| Crystal | System | Theory | Remark | log₁₀ of the first-order rate constant for barrier crossing at 100 °C, in s⁻¹ | log₁₀ of the first-order rate constant for barrier crossing at 200 °C, in s⁻¹ | log₁₀ of the first-order rate constant for barrier crossing at 300 °C, in s⁻¹ | log₁₀ of the first-order rate constant for barrier crossing at 400 °C, in s⁻¹ |
|---|---|---|---|---|---|---|---|
| amorphous SiO2 surface with an OH density of 4.1 nm⁻² | reaction O-H* + O-Cu(acac)* → (O)2Cu* + Hacac (later ligand exchange; following O-H* + Cu(acac)2 → O-Cu(acac)* + Hacac; the grafted Cu is bonded to one O and one OH of the surface), periodic surface cell, 1.45 nm² | transition-state theory on r2SCAN+rVV10 | this method missed its lab check on barriers; may be largely strain; one patch of a glass that a learned potential made; the products lie above the transition state | 2.3 | 4.4 | 5.7 | 6.6 |